DFT results

According to r2SCAN+rVV10 on rescaled rev-vdW-DF2 geometries, one Br atom replacing one Si atom 2.5 Å under the Si-terminated (112) face of MoSi2 in its tetragonal form (remark: the same calculation in rev-vdW-DF2 missed its lab check on pure metals) has a Br_Si defect formation energy with chemical potentials fixed by gas-phase HBr minus ½ H2 for Br and the elemental solid for Si of 3.97 eV and a segregation energy relative to the equivalent site 4.4 Å below the surface (negative if this site is favored) of -0.09 eV.
At the DFT-PBEsol level, ZrO2 (P42/nmc) (tetragonal structure, in shear on (010) along [001], other stresses relaxed) shows a shear component of the Cauchy stress at an imposed shear strain of 1.4% of 0.43 GPa, a shear component of the Cauchy stress at an imposed shear strain of 2.4% of 0.71 GPa, a shear component of the Cauchy stress at an imposed shear strain of 3% of 0.85 GPa, a shear component of the Cauchy stress at an imposed shear strain of 3.5% of 0.91 GPa, a shear component of the Cauchy stress at an imposed shear strain of 4.4% of 1.03 GPa and a shear component of the Cauchy stress at an imposed shear strain of 5.2% of 1.05 GPa.